Within r2SCAN meta-GGA, Ca$_{4}$Zn$_{3}$ (No. 166) is found to have an unscreened Drude plasma energy of 2.97 eV, a smallest principal Drude plasma energy ħω_p of 2.86 eV, a lowest bulk plasmon energy of 9.62 eV, a localized surface plasmon resonance quality factor −ε$_{1}$/ε$_{2}$ at 633 nm of 1.2, a percentage of solar radiation absorbed by an opaque slab of 30 % and a visible transmittance T$_{vis}$ at a film thickness of 10 nm of 53 %.
MoFe5 (F-43m) was studied in r2SCAN meta-GGA, where its unscreened Drude plasma energy equals 3.30 eV, its lowest bulk plasmon energy equals 9.76 eV, its localized surface plasmon resonance quality factor −ε$_{1}$/ε$_{2}$ at 633 nm equals 0.05, its percentage of solar radiation absorbed by an opaque slab equals 39 %, its visible transmittance T$_{vis}$ at a film thickness of 10 nm equals 17 % and its average interband ε₂ between 800 and 2500 nm equals 45.
Ge$_{3}$SSc$_{5}$ (No. 193) was studied in r2SCAN meta-GGA, where its unscreened Drude plasma energy equals 1.74 eV, its lowest bulk plasmon energy equals 16.62 eV, its percentage of solar radiation absorbed by an opaque slab equals 52 %, its visible transmittance T$_{vis}$ at a film thickness of 10 nm equals 25 %, its hyperbolic bandwidth equals 0.00 eV and its average interband ε₂ between 800 and 2500 nm equals 25.
ordered Sr$_{0.5}$Ca$_{0.5}$ZnSi (No. 164) was studied in r2SCAN meta-GGA, where its unscreened Drude plasma energy equals 1.60 eV, its smallest principal Drude plasma energy ħω_p equals 0.93 eV, its lowest bulk plasmon energy equals 12.88 eV, its percentage of solar radiation absorbed by an opaque slab equals 53 %, its visible transmittance T$_{vis}$ at a film thickness of 10 nm equals 21 % and its hyperbolic bandwidth equals 0.00 eV.
SrMg5Zn3 (Cmcm) was studied in r2SCAN meta-GGA, where its unscreened Drude plasma energy equals 4.37 eV, its smallest principal Drude plasma energy ħω_p equals 3.75 eV, its lowest bulk plasmon energy equals 10.72 eV, its localized surface plasmon resonance quality factor −ε$_{1}$/ε$_{2}$ at 633 nm equals 1.0, its percentage of solar radiation absorbed by an opaque slab equals 25 % and its visible transmittance T$_{vis}$ at a film thickness of 10 nm equals 26 %.
Fe$_{3}$Mn (No. 139) was studied in r2SCAN meta-GGA, where its unscreened Drude plasma energy equals 3.55 eV, its smallest principal Drude plasma energy ħω_p equals 3.07 eV, its lowest bulk plasmon energy equals 11.38 eV, its localized surface plasmon resonance quality factor −ε$_{1}$/ε$_{2}$ at 633 nm equals 0.32, its percentage of solar radiation absorbed by an opaque slab equals 36 % and its visible transmittance T$_{vis}$ at a film thickness of 10 nm equals 17 %.
Ge$_{2}$LaRh (No. 63) was studied in r2SCAN meta-GGA, where its unscreened Drude plasma energy equals 4.61 eV, its smallest principal Drude plasma energy ħω_p equals 2.57 eV, its percentage of solar radiation absorbed by an opaque slab equals 46 %, its visible transmittance T$_{vis}$ at a film thickness of 10 nm equals 33 % and its average interband ε₂ between 800 and 2500 nm equals 23.
Within r2SCAN meta-GGA, Ag$_{7}$Ca$_{3}$Zn$_{4}$ (No. 12) is found to have an unscreened Drude plasma energy of 4.89 eV, a smallest principal Drude plasma energy ħω_p of 4.16 eV, a lowest bulk plasmon energy of 4.15 eV, a transparency window width above the plasmon energy of 0.00 eV, a localized surface plasmon resonance quality factor −ε$_{1}$/ε$_{2}$ at 633 nm of 1.7 and a percentage of solar radiation absorbed by an opaque slab of 20 %.
CaPd$_{6}$Sc$_{5}$ (No. 65) was studied in r2SCAN meta-GGA, where its unscreened Drude plasma energy equals 5.66 eV, its smallest principal Drude plasma energy ħω_p equals 5.32 eV, its lowest bulk plasmon energy equals 10.72 eV, its localized surface plasmon resonance quality factor −ε$_{1}$/ε$_{2}$ at 633 nm equals 0.93, its percentage of solar radiation absorbed by an opaque slab equals 36 % and its visible transmittance T$_{vis}$ at a film thickness of 10 nm equals 54 %.
Li$_{6}$O$_{6}$Pa (No. 166) was studied in r2SCAN meta-GGA, where its unscreened Drude plasma energy equals 1.37 eV, its smallest principal Drude plasma energy ħω_p equals 1.25 eV, its lowest bulk plasmon energy equals 22.87 eV, its percentage of solar radiation absorbed by an opaque slab equals 87 %, its visible transmittance T$_{vis}$ at a film thickness of 10 nm equals 91 % and its hyperbolic bandwidth equals 0.00 eV.
Within r2SCAN meta-GGA, Al$_{2}$Au$_{8}$Sn (No. 12) is found to have an unscreened Drude plasma energy of 6.04 eV, a smallest principal Drude plasma energy ħω_p of 5.95 eV, a localized surface plasmon resonance quality factor −ε$_{1}$/ε$_{2}$ at 633 nm of 0.85, a percentage of solar radiation absorbed by an opaque slab of 24 %, a visible transmittance T$_{vis}$ at a film thickness of 10 nm of 20 % and a hyperbolic bandwidth of 0.00 eV.
In$_{2}$Mg$_{4}$Sr$_{3}$ (No. 12) was studied in r2SCAN meta-GGA, where its unscreened Drude plasma energy equals 3.09 eV, its smallest principal Drude plasma energy ħω_p equals 2.58 eV, its lowest bulk plasmon energy equals 10.32 eV, its localized surface plasmon resonance quality factor −ε$_{1}$/ε$_{2}$ at 633 nm equals 0.84, its percentage of solar radiation absorbed by an opaque slab equals 36 % and its visible transmittance T$_{vis}$ at a film thickness of 10 nm equals 44 %.